At the LDA level, MoWIr2O8 (P-1) shows an electronic DOS in a window of about ±0.4 eV centered on the Fermi energy of 0.457 states/eV per atom, a near-EF spin polarization of 17.00 % and a maximum atom-resolved spin moment of 0.499 μB.

According to PW91, an ordered Ge₀.₅Si₀.₅O₂(001) slab (P2₁) (slab thickness = 14.1 Å) has an IP of 8.00 eV.

At the BLYP level, bromine on the tellurium site in NiAs-type chromium monotelluride (dopant: Br, 16.7%) shows an electronic DOS in a window of about ±0.4 eV centered on the Fermi energy of 0.451 states/eV per atom, a near-EF spin polarization of 95.69 %, a total spin magnetic moment of the cell of 25 μB and a maximum atom-resolved spin moment of 4.230 μB.

At the SevenNet-l3i5 (machine-learned potential) level, V2Pt5NiSi8 (Pm) shows a Debye temperature derived from elastic moduli of 318.5 K.

At the MACE-MPA-0 (machine-learned potential) level, CoFe₂Mn (Imma) shows a bulk modulus B0 of 162 GPa.

According to optB88-vdW, an IrBa₂O₄(001) slab (I4/mmm) (slab thickness = 6.5 Å) (remark: doubtful: it includes the strain energy of another functional's geometry) has a surface formation energy of 0.56 J/m².

According to r²SCAN, a CuMgO₃(0001) slab (R3̄) (slab thickness = 13.7 Å) has a WF of 7.68 eV.

At the PBE level, neutral antisite zinc on the indium sublattice in cubic ZIS (Fd3̄m) (28-atom simulation cell, with respect to the elemental phases) shows a defect formation energy of 1.29 eV.

According to GFN1-xTB (tight binding), ordered Sn₀.₀₆₂₅Ge₀.₀₆₂₅Si₀.₈₇₅ (R3) has a C44 of 45.34 GPa, a frequency of the highest optical mode at Γ in the computed cell of 444.2 cm⁻¹ and a mixing enthalpy with respect to R3 GeSi₇ and R3 SnSi₇ of -4.424 meV/atom.

According to HSEsol, ordered Al₀.₅In₀.₅GaS₃ (R3) (remark: doubtful: it includes the strain energy of another functional's geometry) has a mixing enthalpy with respect to R3c InGaS₃ and R3c AlGaS₃ of 1.716 meV/atom.

According to PBE, Mg2ZnO3 (C2/c) has a calculated widest band gap in the vicinity of the Fermi level of 2.456 eV and a calculated HOMO-LUMO gap of 2.456 eV.

According to PBE+D3(BJ), an isolated sheet of TiSSe (P6₃mc) (3 layers thick) has an electronic DOS in a window of about ±0.2 eV centered on the Fermi energy of 0.252 states/eV per atom.

At the PBE level, CuCo₂ (P3̄m1) shows an electronic DOS in a window of about ±0.2 eV centered on the Fermi energy of 0.634 states/eV per atom, an average Fermi velocity of 4.236 10⁵ m/s, a near-EF spin polarization of -50.83 % and a maximum atom-resolved spin moment of 1.615 μB.

According to LDA, Bi substituting for Mo in 2H-MoS2 (P63/mmc) (1 in 8) (remark: doubtful) has a total spin magnetic moment of the cell of 0.000 μB and a maximum atom-resolved spin moment of 0.000 μB.

According to rSCAN, a neutral nitrogen vacancy (next to 1 B) in AlB₂N₃ (Cm) (30-atom supercell) has a total spin magnetic moment of the cell of 1 μB and a maximum atom-resolved spin moment of 0.124 μB.

According to optB88-vdW, Ta₂SiC (P4/mmm) (remark: doubtful: it includes the strain energy of another functional's geometry) has a mixing enthalpy with respect to Fm3̄m TaC and Fm3̄m TaSi of 460.5 meV/atom.